Computed values

formula	symmetry	case	theory	remark	result
hexagonal InSc₄B₂S	P6̄m2, No. 187	-	LAK	-	ΔH_f -0.7 eV/atom
AlP	P42/mnm	-3% biaxial strain in the (100) plane	PET-OMat-S+D3(BJ) (machine-learned potential)	-	cell volume per atom 20 Å³/atom
cubic Ru₂HfZr	Fm3̄m, No. 225	on the lattice of ZrNbRu2	GGA-PBEsol	-	computed band gap E_g 0.0 eV
Hg2SiGeTe2	Pm	-	optB86b-vdW	doubtful: it includes the strain energy of another functional's geometry	energy relative to the composition-weighted average of HgGeTe and HgSiTe in their P3m1 forms 2.174 meV per atom